compound & system & functional & remark & result \\
\hline
amorphous SiO$_2$ surface with an OH density of 4.1 nm⁻² & bis(ethylcyclopentadienyl)ruthenium adsorbed on a full inhibitor layer of phenol (bound by phenol + OH* → C6H5O* + H2O; 4.1 per nm²), less one molecule per cell,, 1.45 nm² periodic slab model & r²SCAN+rVV10 & one patch of a glass that a learned potential made; the slab has a lower form & minimum C(molecule)–H(inhibitor) distance 2.50 Å; precursor Ru height relative to the top of the undisturbed layer (highest heavy atom) 0.1 Å; Q$_{Bader}$(adsorbate) 0.02 e \\
bare Cu(111) & reaction [C4H9S]* + Si(NCO)4 → NCO* + [C4H9S]Si(NCO)3 at a full inhibitor layer of butanethiol (bound by BuSH → C4H9S* + ½ H2; 6.1 per nm²), less one molecule per cell,, 1.48 nm² cell & r²SCAN+rVV10 & not checked against measurements & ΔE‡ relative to the separated reactants 1.33 eV; activation barrier relative to the adsorbed state 2.09 eV; ΔE, separated reactants → adsorbed products 0.15 eV; reaction energy from the separated reactants to the separated products 0.96 eV \\
clean TiN(100) surface & MoO2Cl2 adsorbed on a full inhibitor layer of isopropanol (bound by iPrOH → C3H7O* + ½ H2; 5.0 per nm²), 1.78 nm² periodic slab model & transition-state theory on optB88-vdW//r²SCAN+rVV10 & not checked against measurements; its electronic state is in doubt; the adsorbed precursor is ionized, so this holds only at about one per cell; with estimated vibrations & Arrhenius activation energy for molecular desorption (400 °C) 0.86 eV; common logarithm of k$_{des}$ in s⁻¹ for the molecularly adsorbed species leaving intact at 250 °C 8.1; common logarithm of k$_{des}$ in s⁻¹ for the molecularly adsorbed species leaving intact at 400 °C 10.0; common logarithm of k$_{des}$ in s⁻¹ for the molecularly adsorbed species leaving intact at 550 °C 11.1 \\
amorphous HfO$_2$ surface with an OH density of 6.7 nm⁻² & reaction HfCl4 → HfCl3* + Cl* at a full inhibitor layer of 1,2,4-triazole (bound by triazole + OH* → C2H2N3* + H2O; 4.2 per nm²), 1.19 nm² surface unit cell, gas-phase pressure of 10 Pa & transition-state theory on HSE06-D3(BJ)//r²SCAN+rVV10 & not checked against measurements; one patch of a glass that a learned potential made; the product can fall back, so it assumes a further step that takes 1 s; with estimated vibrations & log₁₀ of the net reaction rate per surface site (s⁻¹) at 150 °C, side reactions ignored -15.7; log₁₀ of the net reaction rate per surface site (s⁻¹) at 250 °C, side reactions ignored -12.4; log₁₀ of the net reaction rate per surface site (s⁻¹) at 350 °C, side reactions ignored -12.0 \\
bare Ru(0001) & reaction Ru(tmm)(CO)3 → C7H5O3Ru* + H* (by C-H scission; Ru(tmm)(CO)3 = tricarbonyl(trimethylenemethane)ruthenium) at a full inhibitor layer of butyl(dimethylamino)dimethylsilane (bound by SiMe2(nBu)(NMe2) → SiC8H20N* + ½ H2; 1.9 per nm²), 1.57 nm² cell, gas at 10 Pa & transition-state theory on rev-vdW-DF2//r²SCAN+rVV10 & not checked against measurements; a higher saddle may lie on the way; from a constrained structure, not a true saddle; no path to this product was searched; the inhibitors move aside, over an unknown barrier; the rate leaves out the wait in a deeper state, so may be far too fast; the top may be a constrained point on the way into the layer; with estimated vibrations & log₁₀ of the net reaction rate per surface site (s⁻¹) at 150 °C, side reactions ignored -4.1; log₁₀ of the net reaction rate per surface site (s⁻¹) at 250 °C, side reactions ignored -3.6; log₁₀ of the net reaction rate per surface site (s⁻¹) at 350 °C, side reactions ignored -3.3 \\
amorphous Al2O3 with 7.2 OH per nm², carrying the product of O-H* + Ru(EtCp)(NC4H4) → O-Ru(EtCp)* + pyrrole & reaction Ru(EtCp)* + H2 → RuH* + EtCpH, 1.11 nm² cell, gas at 10 Pa & transition-state theory on rev-vdW-DF2//r²SCAN+rVV10 & not checked against measurements; from a constrained structure, not a true saddle; one patch of a glass that a learned potential made; the precursor's own reaction is doubtful; the reference surface relaxed to a lower form; the slab has a lower form; with estimated vibrations & common logarithm of the forward reaction rate coefficient (per second, from the adsorbed state) at 250 °C 4.6 \\
bare W(110) & reaction Hf(MeCp)2Me2 → Hf(MeCp)Me2* + MeCp* (Hf(MeCp)2Me2 = dimethylbis(methylcyclopentadienyl)hafnium) at a full inhibitor layer of butanethiol (bound by BuSH → C4H9S* + ½ H2; 6.1 per nm²), 1.48 nm² cell & optB88-vdW//r²SCAN+rVV10 & not checked against measurements; a structure isn't fully relaxed; a surface atom is drawn up, over an unknown barrier; its electronic state is in doubt; the inhibitors move aside, over an unknown barrier; the top may be a constrained point on the way into the layer & ΔE‡ relative to the separated reactants 9.16 eV \\